First-principles data

Task: estimate the r2SCAN+rVV10 result for the reaction Si-C + H2 → Si-H + H-C of one molecule with one Si-C bond in Si28B24N54C8H10 model of amorphous SiBCN with 8 at.% hydrogen (single typical site: bond length 1.9 Å, Si under attack with 2 N and 2 C neighbors, departing C with 2 B and 2 Si neighbors and angles to the bond of 95°, 115° and 130°) (remark: the glass is a bond-switching model; other bonds change too; this glass's gap and easiest reactions may be those of defects).
Answer: ΔE_ZPE at the TS (vs. free gas + empty glass) 0.19 eV

Q: What does r2SCAN+rVV10 give for the reaction Si-N + CH3OH → Si-OCH3 + H-N of one molecule with one Si-N bond in amorphous SiCN:H with a hydrogen content of 39 at.% (simulation cell Si36N22C28H54) (one representative scissile bond (1.76 Å), attacked Si centre bound to 4 N, leaving-group N bound to 1 H and 2 Si at 112° and 113° to the scissile bond) (remark: the glass is a bond-switching model; the highest of 2 saddles)?
A: The ΔE_ZPE at the TS (vs. free gas + empty glass) is 0.11 eV.

Q: What does r2SCAN+rVV10 give for the reaction Si-N + NH3 → Si-NH2 + H-N of one molecule with one Si-N bond in Hf2Si2O5N2 with an amorphous structure (a single 1.72 Å bond taken as typical, Si under attack has 2 Si–O and 2 Si–N bonds, leaving N bridges 3 Si with angles of 109° and 128° to the attacked bond) (remark: a learned potential made the glass; other bonds change too; the attacked bond doesn't fully break)?
A: The ΔE_ZPE at the TS (vs. free gas + empty glass) is -0.01 eV and the ZPE correction to ΔE_rxn (relative to the separated gas molecule and glass) is 0.15 eV.

Q: What does r2SCAN+rVV10 give for the reaction AsH3(g) → AsH2* + H* (dissociative adsorption; AsH2 goes to the Si atom and H to the P atom) at the two atoms of one dimer (bare Si and bare P) on bare silicon (001) wafer surface, 2×1 reconstructed (lateral cell area of 2.36 nm²)?
A: The zero-point correction to E_TS, with the separated reactants as the zero of energy is -0.02 eV and the zero-point energy correction to the reaction energy from the separated reactants to the product is 0.08 eV.

Task: estimate the r2SCAN+rVV10 result for the reaction Si-N + NH3 → Si-NH2 + H-N of one molecule with one Si-N bond in a-SiN:H ([H] = 20 at.%, cell composition Si44N62H26) (at a typical 1.75 Å bond making Si–N–Si angles of 116° and 125°, target Si bonded to 4 N, leaving N to 3 Si) (remark: the glass is a bond-switching model; the attacked bond doesn't fully break).
Answer: ΔE_ZPE at the TS (vs. free gas + empty glass) 0.01 eV and ZPE correction to ΔE_rxn (relative to the separated gas molecule and glass) 0.14 eV

Task: estimate the r2SCAN+rVV10 result for the reaction Si-H + H2 → Si-H + H2 of one molecule with one Si-H bond in a-Si:H supercell of composition H12Si108 (hydrogen atomic fraction 10%) (at one 1.5 Å bond picked for a low product, with the attacked Si bonded to 1 H and 3 Si, and the leaving H to 1 Si) (remark: a learned potential made the glass; other bonds change too; some cells of the glass have a lower form; counted from a lower form of the glass).
Answer: ΔE_ZPE at the TS (vs. free gas + empty glass) 0.03 eV

Q: What does r2SCAN+rVV10 give for the etch step (*Ge)(*Si)SiCl2 + Cl(g) → (*Si)SiCl3 + *Ge• (Cl• breaking the Si-Ge back bond, from the Si side; once the site has reacted with 1 Cl2) on Si0.5Ge0.5(100)-(2×1), with one Cl on each dimer atom (A = 1.22 nm² per surface cell) (remark: includes the strain of a crowded layer; its electronic state is in doubt; one random arrangement of the alloy; the saddle covers only a later part of the step; without the halogen atom's spin-orbit coupling)?
A: The ZPE(TS) − ZPE(separated reactants) is 0.02 eV.

Q: What does r2SCAN+rVV10 give for the reaction Ge-O + HF → Ge-F + H-O of one molecule with one Ge-O bond in GeO2 with an amorphous structure (breaking one 1.76 Å bond, chosen for its low saddle-point energy, between an attacked Ge with 4 O ligands and a leaving O linking 2 Ge at an angle of 110°) (remark: a learned potential made the glass; the attacked bond doesn't fully break)?
A: The ΔE_ZPE at the TS (vs. free gas + empty glass) is -0.01 eV and the ZPE correction to ΔE_rxn (relative to the separated gas molecule and glass) is 0.10 eV.

Task: estimate the r2SCAN+rVV10 result for the reaction Si-O + HBr → Si-Br + H-O of one molecule with one Si-O bond in amorphous SiO2 (at one 1.62 Å bond picked as typical, with the attacked Si bonded to 4 O, and the leaving O to 2 Si at an angle of 128° to the bond) (remark: a learned potential made the glass; rough, as the saddle's unstable mode wasn't resolved).
Answer: ΔE_ZPE at the TS (vs. free gas + empty glass) 0.09 eV

Task: estimate the r2SCAN+rVV10 result for the etch step Cl(g) → Cl (on its neighbour Si), with none of the surface's bonds parted (the first reaction of Cl• near the Si-Si back bond of (*Si)2SiCl2; once the site has reacted with 1 HCl) on Si(100)-(2×1), with one H on each dimer atom (1.18 nm² cell) (remark: its electronic state is in doubt; the etchant has already bound at the start; the saddle may be that of another motion; without the halogen atom's spin-orbit coupling).
Answer: ZPE(TS) − ZPE(separated reactants) 0.01 eV

Task: estimate the r2SCAN+rVV10 result for the reaction Si-N + NH3 → Si-NH2 + H-N of one molecule with one Si-N bond in Si4O5N2 with an amorphous structure (a single 1.76 Å bond taken as typical, Si under attack has 3 Si–O and 1 Si–N bonds, leaving N bridges 3 Si with angles of 111° and 119° to the attacked bond) (remark: a learned potential made the glass; a higher saddle may lie on the way).
Answer: ΔE_ZPE at the TS (vs. free gas + empty glass) 0.03 eV

Q: What does r2SCAN+rVV10 give for the reaction Si-O + HF → Si-F + H-O of one molecule with one Si-O bond in amorphous SiOCN with 11% H (modelled as Si40O40N18C10H14) (at one 1.66 Å bond picked as typical, with the attacked Si bonded to 2 O, 1 N and 1 C, and the leaving O to 2 Si at an angle of 120° to the bond) (remark: the glass is a bond-switching model; the attacked bond doesn't fully break)?
A: The ΔE_ZPE at the TS (vs. free gas + empty glass) is -0.01 eV and the ZPE correction to ΔE_rxn (relative to the separated gas molecule and glass) is 0.11 eV.

Task: estimate the r2SCAN+rVV10 result for the reaction NH3(g) → NH2* + H* (dissociative adsorption; NH2 goes to the Ga atom and H to the N atom) at two bonded surface atoms (bare Ga and bare N) on clean Al0.5Ga0.5N(10-10) (1.27 nm² cell) (remark: one random arrangement of the alloy).
Answer: zero-point correction to E_TS, with the separated reactants as the zero of energy -0.03 eV and zero-point energy correction to the reaction energy from the separated reactants to the product 0.07 eV

Task: estimate the r2SCAN+rVV10 result for the reaction Si-O + H2 → Si-H + H-O of one molecule with one Si-O bond in B/P co-doped amorphous silica (3 B and 2 P per 14 Si, Si28B6P4O75 supercell) (at a typical Si–O–Si linkage of 143°, breaking bond 1.62 Å, target Si bonded to 4 O, leaving O to 2 Si) (remark: the glass is a bond-switching model; a higher saddle may lie on the way).
Answer: ΔE_ZPE at the TS (vs. free gas + empty glass) 0.14 eV

Task: estimate the r2SCAN+rVV10 result for the etch step *Al + *OH + HF(g) + HF(g) → *Al-F + HF(g) + H2O(g) (HF turning OH into H2O, with a second HF as the proton's relay) on amorphous Al2O3 surface bearing 7.2 OH per square nanometre (A = 1.11 nm² per surface cell) (remark: one patch of a glass that a learned potential made; the surface is metastable, as it has a lower form).
Answer: ZPE(TS) − ZPE(separated reactants) 0.15 eV and zero-point energy correction to the reaction energy, from separated reactants to separated products 0.02 eV

Q: What does r2SCAN+rVV10 give for the reaction Si-C + HF → Si-F + H-C of one molecule with one Si-C bond in hydrogenated a-SiC containing 42 atom % H (Si40C44H60 supercell) (attack at Si with 1 H and 3 C nearest neighbors, breaking a typical 1.95 Å bond to C, which has 4 Si neighbors and bond angles of 108°, 109° and 110° with that bond) (remark: the glass is a bond-switching model; the highest of 2 saddles; a higher saddle may lie on the way)?
A: The ΔE_ZPE at the TS (vs. free gas + empty glass) is -0.01 eV.